First-principles data

ordered Sn0.2Si0.8C (space group P3m1, no. 156) | DFT (PBE) | theoretical energy gap 0.65 eV